Formula	Symmetry	Case	Functional	Principal component of A(¹⁴N) with the smallest absolute value [MHz]	Principal component of A(¹⁴N) with the second-largest magnitude [MHz]	¹⁴N HFC tensor principal value of greatest magnitude [MHz]	Core polarisation term of the ¹⁴N isotropic HFCC [MHz]
wurtzite aluminum nitride	P63mc	point defect Pd_Al, charge -2, spin 1/2, about Cs symmetry, nucleus: N with 3 Al at 1.82 Å and 1 Pd at 2.15 Å, 2.15 Å from the atom with the most spin	HSE06 hybrid DFT	8.24	8.30	24.5	-4.89
wurtzite gallium(III) nitride	-	Ge_Ga–Mn_Ga, charge +1, spin 2, about C1 symmetry, nucleus: N with 1 Mn at 1.92 Å and 3 Ga at 1.97 Å, 1.92 Å from the atom with the most spin	HSE06 hybrid DFT	-1.85	-1.88	-7.32	1.46
3C-SiC	F-43m	C on Si's site next to N on C's site, 3C polytype, charge 0, spin 1/2, about C3v symmetry, nucleus: N with 3 Si at 1.77 Å, part of the defect, 2.72 Å from the atom with the most spin	HSE06 hybrid DFT	14.9	14.9	16.6	-0.12
h-boron nitride	P63/mmc	O_N–Si_B, at the measured lattice, charge +1, spin 1/2, about Cs symmetry, nucleus: N with 2 B at 1.43 to 1.44 Å and 1 Si at 1.68 Å, 1.68 Å from the atom with the most spin, mean of 2 alike	HSE06 hybrid DFT	14.3	14.6	25.8	-3.26